First-principles data

When a free-standing (01-11) film of 6 cation layers cut from hexagonal (P-3m1) La2O3 (indexed on a 3.9 × 3.9 × 6.1 Å cell, 2×1 cell, with 3 × (O replaced by NH) on each face per 55 Å² cell) is calculated with r²SCAN+rVV10 (remark: not checked against measurements), the surface stress along the cell's 7.86 Å edge (positive if tensile) is -0.05 N/m, the surface stress perpendicular to the cell's 7.86 Å edge (positive if tensile) is -0.70 N/m and the magnitude of the shear surface stress along the cell's 7.86 Å edge is 0.00 N/m.